First-principles data

Hf4Ru3Co in #47, (001) plane strained biaxially by -0.5% by PBEsol → total magnetic moment per atom 0.08 Bohr magnetons per atom
scheelite NdNbO4 by PBEsol → total magnetic moment per atom 0.50 Bohr magnetons per atom
ScTa2Ga4 in #139, (001) plane strained biaxially by +0.75% by mBEEF → mean density of states in a window of roughly ±0.2 eV centred on E_F 0.376 states/eV per atom
Zn2Hg2SSe3 in P-421m by LDA → R at 589 nm 28.90 %, real refractive index (589 nm) 3.039, extinction coefficient κ (λ = 589 nm) 0.885, real refractive index (193 nm) 2.029, extinction coefficient κ (λ = 193 nm) 1.827
La2Cr2CSi2 in #139, at a pressure of 4 GPa by r²SCAN → cell volume per atom 17.5 Å³/atom
HfFeH in #51 by r²SCAN → cell volume per atom 11.3 Å³/atom
ordered InSb0.5As0.5 in #187, at a pressure of 3 GPa by r²SCAN → ΔV/V -4.379 %
Cd4Zn3S6Se in #160 by Stillinger-Weber (force field) → stiffness matrix element C44 33.35 GPa, ν_VRH 0.281, longitudinal acoustic velocity (polycrystalline average) 5.120 km/s, transverse elastic wave velocity in the polycrystal 2.824 km/s, Debye temperature from elastic wave velocities 329.9 K
V2Au in #12, (100) plane strained biaxially by +1% by r²SCAN → calculated energy band gap 0.00 eV
Ti3Ag2Al in #123 by vdW-DF-cx (remark: doubtful: it includes the strain energy of another functional's geometry) → ΔH_f -0.12 eV atom⁻¹
VCoGe2 in #129, (001) plane strained biaxially by +1% by HISS → cell volume per atom 13.3 Å³/atom
Ni2InSn3 in #224 by r2SCAN+rVV10 → mean density of states in a window of roughly ±0.4 eV centred on E_F 0.326 states/eV per atom
BaMgPb in #129 by N12 → bulk modulus K 27 GPa
Mn3Pd7 in #12, moments aligned ferromagnetically by r²SCAN → mean density of states in a window of roughly ±0.4 eV centred on E_F 0.571 states/eV per atom, spin polarisation of the electronic states near the Fermi level -7.92 %, largest local magnetic moment (spin contribution) 4.147 μ_B
MnNi6Ga in #123, -0.8% [001] uniaxial strain by LAK → mean density of states in a window of roughly ±0.2 eV centred on E_F 0.422 states/eV per atom, spin polarisation of the electronic states near the Fermi level -26.90 %, largest local magnetic moment (spin contribution) 3.715 μ_B
Ta2Nb7 in #12, at a pressure of 2 GPa by PBEsol → cell volume per atom 17.4 Å³/atom
Lu6CN2 in #12 by r²SCAN → average distance from the Lu site to its 3 nearest neighbors 2.367 Å
Pd2Sn in #194 by AM05 → ΔH_f -0.56 eV atom⁻¹
NaFeO3 in R-3 by HSE12 → calculated E_g^dir 2.864 eV, largest local magnetic moment (spin contribution) 2.982 μ_B
CrFe5Al2 in #139 by PET-OMat-S (machine-learned potential) → stiffness matrix element C44 139.8 GPa, ν_VRH 0.236, longitudinal acoustic velocity (polycrystalline average) 6.581 km/s, transverse elastic wave velocity in the polycrystal 3.870 km/s, Debye temperature from elastic wave velocities 568.2 K
MoTeSe in #31 by WC → mean density of states in a window of roughly ±0.2 eV centred on E_F 0.395 states/eV per atom
GaBr2 in C2/m, at 6 GPa by rev-vdW-DF2 → median photon energy of the optical transitions 5.971 eV
Bi12HfO20 in #197, (001) plane strained biaxially by +3.6% by r²SCAN → cell volume per atom 17.3 Å³/atom
Al3S4 in #227 by LDA (remark: without LO-TO splitting) → highest-frequency Γ mode without LO–TO splitting 404 cm⁻¹
ZnHgSSe in P2/m by PBEsol → ΔH_f -0.21 eV atom⁻¹
Pd2Se in #194 by M11-L → mean density of states in a window of roughly ±0.2 eV centred on E_F 0.563 states/eV per atom
SrW2Se6 in #12 by HSE06 → E_onset (α = 10 μm⁻¹) 1.276 eV, R at 589 nm 32.24 %, real refractive index (589 nm) 3.100, extinction coefficient κ (λ = 589 nm) 1.221, real refractive index (193 nm) 1.758, extinction coefficient κ (λ = 193 nm) 1.862
K3BSb2 in #15 by PBEsol → ΔH_f -0.13 eV atom⁻¹
Lu2S3 in #166 by r2SCAN+D3(BJ) → median photon energy of the optical transitions 6.164 eV
BaAgPO4 in I-4 by r²SCAN → ΔH_f -2.34 eV atom⁻¹
C4Br4S3 in #2, (010) plane strained biaxially by +1.5% by mTASK (remark: doubtful) → directionally averaged hole effective mass (harmonic mean) 4.781 mₑ
SrCd3Al2 in #191, in the SrAg3Al2 lattice by PBEsol+D3(BJ) → mean density of states in a window of roughly ±0.2 eV centred on E_F 0.282 states/eV per atom